First-principles data

According to r²SCAN+rVV10 with HSE06 band edges, Fm-3m ErSb(100) on I-42d CuGaTe2(110) (remark: this method failed a lab check: a barrier's change between two metals on one substrate; 4f levels left out) has an electron barrier of 0.841 eV and a hole barrier of 0.359 eV.